{"formula": "amorphous Al2O3 surface at a coverage of 7.2 OH per nm²", "case": "surface O atom (bonded to H and Al, and to Hf of the adsorbate; level with the adsorbate-free surface's top heavy atom) beside intact adsorbed Hf(OtBu)4, adsorbate coverage of 0.45 per nm²", "xc": "r2SCAN ΔSCF on r2SCAN+rVV10 geometries", "remark": "its lab check passed, but had no case like this; one small patch, and a learned potential made the glass; the surface is metastable, as it has a lower form; partly dissociated, with a bond stretched by over 18%; a bond of the surface opens", "O 1s binding energy (referenced to the vacuum level of the adsorbate-free surface, calibrated to one measured line) [eV]": 537.14, "O 1s BE shift from the substrate signal [eV]": 1.11, "initial-state term of ΔEB(O 1s) relative to the substrate line [eV]": 0.54, "ΔBE_final(O 1s) vs. substrate peak [eV]": 0.57}
{"formula": "AlN(10-10) surface with every topmost Al capped by one OH and every topmost N by one H", "case": "surface O atom (bonded to 2 H and Al; donating an H bond to Cl, donating an H bond to O; level with the adsorbate-free surface's top heavy atom) beside intact adsorbed BCl3, adsorbate coverage of 1.08 per nm²", "xc": "PBEsol ΔSCF on r2SCAN+rVV10 geometries", "remark": "its lab check passed, but had no case like this; the surface is metastable, as it has a lower form; a bond of the surface opens", "O 1s binding energy (referenced to the vacuum level of the adsorbate-free surface, calibrated to one measured line) [eV]": 538.54}